First-principles data

compound	space group	case	theory	result
TlWF₇	R3, No. 146	-	HSE06	calculated least direct gap 4.69 eV
Li₂FeO₃	C2, No. 5	element: Fe	PBEsol+U+V	mean U by linear response 6.77 eV; mean V to the ligands by linear response 1.17 eV; d share of the valence-band top by PBEsol+U+V 15 %
Hg3Ga2Br8	P-1	-	r2SCAN+rVV10	density 5.77 g/cm³; energy above competing phases 0 meV/atom; cohesive energy 2.29 eV/atom
Ba2MnRuO6	R-3m	-	r2SCAN	largest atomic moment 3.83 μB; magnetisation 0.09 T